DFT results

crystal, space group, theory, remark, result
chalcopyrite cadmium tin arsenide, -, HSE06+SOC, -, undoped Seebeck coefficient α at 300 K (scattering rate ∝ DOS) -405 μV K⁻¹; undoped Seebeck coefficient α at 600 K (scattering rate ∝ DOS) -184 μV K⁻¹; undoped Seebeck coefficient α at 900 K (scattering rate ∝ DOS) -120 μV K⁻¹
In4As3P, P-43m, HSE06+SOC, -, undoped Seebeck coefficient α at 600 K (scattering rate ∝ DOS) -434 μV K⁻¹; undoped Seebeck coefficient α at 900 K (scattering rate ∝ DOS) -276 μV K⁻¹
WC-type zirconium monotelluride, -, r²SCAN+SOC, "The undoped crystal's own electrons and holes change the coefficient by 10 μV/K or more up to 10²⁰ per cm³ at 300 K, up to 10²⁰ at 600 K and up to 10²¹ at 900 K, and the second set's often at heavier doping and lower temperature too. Those values hang on the overlap, and on giving electrons and holes the same relaxation time. r2SCAN can close a real gap. HSE06 gives these bands no gap", undoped Seebeck coefficient α at 300 K (scattering rate ∝ DOS) 67 μV K⁻¹; undoped Seebeck coefficient α at 600 K (scattering rate ∝ DOS) 61 μV K⁻¹; undoped Seebeck coefficient α at 900 K (scattering rate ∝ DOS) 53 μV K⁻¹
InTe (indium monotelluride), #160, HSE06+SOC, -, undoped Seebeck coefficient α at 600 K (scattering rate ∝ DOS) 292 μV K⁻¹; undoped Seebeck coefficient α at 900 K (scattering rate ∝ DOS) 210 μV K⁻¹
LiP5, #33, r²SCAN+SOC, -, undoped Seebeck coefficient α at 900 K (scattering rate ∝ DOS) -448 μV K⁻¹
LaCuZnP2, #156, r²SCAN+SOC, "The undoped crystal's own electrons and holes change the coefficient by 10 μV/K or more up to 10¹⁸ per cm³ at 300 K, up to 10¹⁹ at 600 K and up to 10²⁰ at 900 K, and the second set's often at heavier doping and lower temperature too. Those values, of which some even have their sign reversed, hang on the gap, and on giving electrons and holes the same relaxation time. r2SCAN usually makes a gap too narrow. HSE06 gives these bands a gap of 0.48 eV", undoped Seebeck coefficient α at 300 K (scattering rate ∝ DOS) 64 μV K⁻¹; undoped Seebeck coefficient α at 600 K (scattering rate ∝ DOS) 16 μV K⁻¹; undoped Seebeck coefficient α at 900 K (scattering rate ∝ DOS) -2 μV K⁻¹
AgCuIn2S4, #121, HSE06+SOC, -, undoped Seebeck coefficient α at 600 K (scattering rate ∝ DOS) -905 μV K⁻¹; undoped Seebeck coefficient α at 900 K (scattering rate ∝ DOS) -594 μV K⁻¹
tetragonal CsAuCl3 perovskite, I4/mmm, r²SCAN+SOC, "The undoped crystal's own electrons and holes change the coefficient by 10 μV/K or more up to 10¹⁸ per cm³ at 600 K and up to 10¹⁹ at 900 K, and the second set's often at heavier doping and lower temperature too. Those values, of which some even have their sign reversed, hang on the gap, and on giving electrons and holes the same relaxation time. r2SCAN usually makes a gap too narrow. HSE06 gives these bands a gap of 0.94 eV", undoped Seebeck coefficient α at 300 K (scattering rate ∝ DOS) 202 μV K⁻¹; undoped Seebeck coefficient α at 600 K (scattering rate ∝ DOS) -18 μV K⁻¹; undoped Seebeck coefficient α at 900 K (scattering rate ∝ DOS) -62 μV K⁻¹